Computed values

When rhombohedral Cl$_8$CsMn$_2$Sb (R32, #155) is calculated with r2SCAN+U+rVV10 shifted to the HSE06 gap, the n(0) is 1.91, the ε$_{inf}$ is 3.63, the n at 589 nm is 1.98, the Δn(λ → ∞) is 0.071, the Δn at 589 nm is 0.077 and the Abbe number (ν$_d$) is 16.

When tetragonal CoMg$_{30}$O$_{32}$Y (P4/mmm, #123) is calculated with r2SCAN+U shifted to the HSE06 gap, the n(0) is 1.75, the ε$_{inf}$ is 3.05, the n at 589 nm is 1.77, the Δn(λ → ∞) is 0.002, the Δn at 589 nm is 0.002 and the optical absorption edge at 1 μm⁻¹ (direct transitions only) is 3.87 eV.

When orthorhombic Ge$_4$Se$_9$ (Pca2$_1$, #29) is calculated with r2SCAN+rVV10 shifted to the HSE06 gap, the n(0) is 2.54, the ε$_{inf}$ is 6.46, the n at 589 nm is 2.78, the Δn(λ → ∞) is 0.240, the Δn at 589 nm is 0.327 and the optical absorption edge at 1 μm⁻¹ (direct transitions only) is 2.47 eV.

We ran r2SCAN+rVV10 shifted to the HSE06 gap on monoclinic C$_{17}$H$_{16}$Br$_2$N$_2$ (P2$_1$, #4) and found that its n(0) is 1.80, its ε$_{inf}$ is 3.25, its n at 589 nm is 1.85, its Δn(λ → ∞) is 0.159, its Δn at 589 nm is 0.176 and its Abbe number (ν$_d$) is 24.